Computed values

At the r2SCAN+rVV10 level, a free-standing (011) slab of polar orthorhombic (Pca21) HfO2 with 5 cation layers (polar axis c, bare) (remark: not checked against measurements) shows a polar displacement at the film centre normalised to bulk, projected on the bulk polarisation direction of 76 %, an in-plane cation–anion polar displacement magnitude δ_∥ at the film center of 0.238 angstrom and a polar shift of the cation sublattice against the anion sublattice at the slab center, toward the positive face of 0.080 angstrom.